Calculated properties

monoclinic CaMg5Cl12 (C2/m) | r²SCAN+rVV10 shifted to the HSE06 gap | refractive index n (λ → ∞) 1.71 | high-frequency relative permittivity 2.91 | refractive index at 589 nm 1.73 | optical anisotropy Δn in the long-wavelength limit 0.026 | birefringence at 589 nm 0.028 | Vd 51
orthorhombic Pd8Au2Se (Imm2) | r²SCAN | plasma energy ħω_p 3.07 eV | root-mean-square Fermi velocity 3.54 ×10⁵ m/s | figure of merit ρ0λ 20.1 ×10⁻¹⁶ Ω m² | lowest Drude plasma frequency 2.55 eV | plasma frequency along the direction where it is highest 3.30 eV | best-axis ρλ 17.3 ×10⁻¹⁶ Ω m²
InSe3 (P1) | r²SCAN+rVV10 shifted to the HSE06 gap | calculated offset of the absorption onset above the band gap 0.03 eV | photon energy hν at the 10 per micron onset of direct absorption 2.37 eV | direct absorption coefficient at 589 nm 3.8 per μm | ideal solar conversion efficiency of a 0.5 micron thick PV cell without phonon-assisted absorption 30.3 %
tetragonal Sc4Rh5Cu (P4/mmm) | r²SCAN | number of electrons in occupied 3d states per Sc atom 1.8 | band center ε_3d − EF of occupied Sc states -2.45 eV | number of electrons in occupied 4d states per Rh atom 8.4 | band center ε_4d − EF of occupied Rh states -2.54 eV | number of electrons in occupied 3d states per Cu atom 9.7 | band center ε_3d − EF of occupied Cu states -2.21 eV
orthorhombic Mg8Au3Sn2 (Cmmm) | r²SCAN | principal component of the electric field gradient at the tin site 9.96 ×10²¹ V/m² | EFG asymmetry (Sn) 0.06
Zr2AgAl (Pmmm) | r²SCAN | imaginary part of the dielectric constant due to interband transitions at 3 eV 13 | imaginary part of the dielectric constant due to interband transitions at 5 eV 7.5
cubic ZnTa4Te4Se4 (F-43m) | r²SCAN+rVV10 | effective mass of electrons 1.60 m_e
trigonal KCaBiCl6 (P-31c) | r²SCAN+rVV10 | volume per atom 31.2 Å³ per atom